| Crystal | Symmetry | System | lab value | Functional | Remark | Result |
|---|---|---|---|---|---|---|
| NbMoS2Se2 | P-1, no. 2 | neutral Mo on the Se site (next to 2 Mo and 1 Nb), 24-atom cell | - | DFT-HSE06 | - | electronic density of states near the Fermi level (within about 0.4 eV) 0.272 states/eV per atom |
| cubic BaF2 | Fm-3m | (110) surface, 8.7 Å film | BaF2 (Fm-3m): surface energy 0.28 J/m² (single crystal, solid-vapour) | PBEsol+D3 | - | surface energy per unit area 0.64 J/m2 |
| cubic Laves phase YbFe2 | Fd-3m, no. 227 | - | - | DFT-r2SCAN | - | near-E_F spin polarization -82.66 %; largest atomic spin magnetic moment 2.619 μB |
| ScCr6Ge6 | P6/mmm, no. 191 | (10-11) face, 3.8 Å film | - | DFT-r2SCAN | doubtful: the cells may be in different spin or electronic states, so their differences needn't come from the stated change | electron work function 4.67 eV |
| Ba4FeBi3O12 | Im-3m, no. 229 | - | - | DFT-PBEsol | doubtful | electronic density of states near the Fermi level (within about 0.4 eV) 0.118 states/eV per atom; near-E_F spin polarization 9.71 % |
| Mg4YPt2 | P42/mnm, no. 136 | - | - | PET-OMAD-S (machine-learned potential) | - | E_form -0.63 eV per atom |
| Sn2Ge3 | Cm, no. 8 | neutral interstitial O, 30-atom cell | - | WC | - | electronic density of states near the Fermi level (within about 0.4 eV) 0.080 states/eV per atom |
| Nb6FeRh | Pm-3, no. 200 | neutral Fe on the Rh site, 32-atom cell | - | HSE03 | - | electronic density of states near the Fermi level (within about 0.4 eV) 0.571 states/eV per atom |
| Hf2RePt | Cmmm, no. 65 | - | - | DFT-HSE06 | - | mean atomic volume 17.8 A^3/atom |
| silver tellurite | P21/c, no. 14 | (001) face, 3.6 Å film | - | DFT-HSE06 | - | ionization potential 5.32 eV |
| Hf3Sn2S3Se7 | P3m1, no. 156 | neutral S on the Sn site (site 2 of 2), 45-atom cell | - | DSH | - | calculated largest energy gap near the Fermi level 1.745 eV; calculated energy gap between occupied and unoccupied states 1.745 eV |
| Sc3ZrO | Pm-3m | - | - | mBEEF | - | electronic density of states near the Fermi level (within about 0.4 eV) 1.273 states/eV per atom |